With DFT-r2SCAN, we obtain for Ti4N2AsSb (space group P-6m2) a mean density of states in a window of roughly ±0.4 eV centred on EF of 0.494 states/eV per atom.
With MVS, we obtain for Cd substituting for Mg in Ba2MgBiO6 (space group Fm-3m) (1 in 4) a mean density of states in a window of roughly ±0.4 eV centred on EF of 0.725 states/eV per atom.
Calculations on In5N2As3 (space group Imm2) with DFT-r2SCAN yield a mean density of states in a window of roughly ±0.4 eV centred on EF of 0.039 states/eV per atom.
With DFT-r2SCAN, we obtain for NiCuIn3 (space group P3m1) a mean density of states in a window of roughly ±0.4 eV centred on EF of 0.244 states/eV per atom.
Calculations on Ta2PdSe6 (space group C2/m) with HSE06+D3(BJ) yield a mean density of states in a window of roughly ±0.4 eV centred on EF of 0.110 states/eV per atom.
With DFT-r2SCAN, we obtain for an In-for-Si substitution in Zr2Si2TeSe (space group P4mm) (1 in 8) a mean density of states in a window of roughly ±0.4 eV centred on EF of 0.225 states/eV per atom.
Calculations on a Fe-for-Ti substitution in NiAs-type TiS (1 in 18) with r2SCAN+rVV10 (remark: doubtful: the cells may be in different spin or electronic states, so their differences needn't come from the stated change) yield a mean density of states in a window of roughly ±0.4 eV centred on EF of 0.567 states/eV per atom and a net spin magnetic moment per cell of 4.346 μB.
With r2SCAN+SOC, we obtain for Ba3LaS4 (space group P2/c) a mean density of states in a window of roughly ±0.4 eV centred on EF of 0.301 states/eV per atom.